Computed values

According to SevenNet-l3i5 (machine-learned potential), ZrPb3 [I4/mmm] (remark: without LO-TO splitting) has a highest Γ-point phonon frequency of 88 cm^-1.

At the PET-OMat-S (machine-learned potential) level, TaW2Mo [#216] (remark: without LO-TO splitting) shows a highest Γ-point phonon frequency of 221 cm^-1.

According to r2SCAN+rVV10, ScBiSe2Te [R3m] (remark: without LO-TO splitting) has a highest Γ-point phonon frequency of 253 cm^-1.

According to PET-OMat-S (machine-learned potential), TiBiFe2O6 [#146] (remark: not the ground state; without LO-TO splitting) has a highest Γ-point phonon frequency of 610 cm^-1.

At the DFT-PBE level, MoN [P63/mmc] (on the lattice of NbN) (remark: without LO-TO splitting) shows a highest Γ-point phonon frequency of 509 cm^-1.

According to PBE+D3(BJ), PbSrGe2O6 [#123] (remark: without LO-TO splitting) has a highest Γ-point phonon frequency of 634 cm^-1.

According to PET-OMAD-S (machine-learned potential), YAlN2 [#156] (remark: without LO-TO splitting) has a highest Γ-point phonon frequency of 782 cm^-1.

At the PET-OMat-S (machine-learned potential) level, TiWO5 [Amm2] (remark: without LO-TO splitting) shows a highest Γ-point phonon frequency of 808 cm^-1.